First-principles data

compound  case  method  remark  quadrupole coupling C_Q of ⁶⁷Zn [MHz]
low-density a-InGaZnO4 model with ρ = 5.24 g·cm⁻³  Zn atom (bonded to 4 O; 3.98 Å from the defect) at an O vacancy holding one H (charge +1; as H on metal; the missing O was bonded to 1 In, 1 Ga and 1 Zn; nearest metals Zn at 1.8 Å, In at 2.0 Å, Ga at 2.8 Å, Zn at 3.0 Å and Zn at 3.3 Å)  HSE06 on r2SCAN geometries  such values missed their lab check; a learned potential made the glass; the structure isn't a minimum in HSE06  -14.3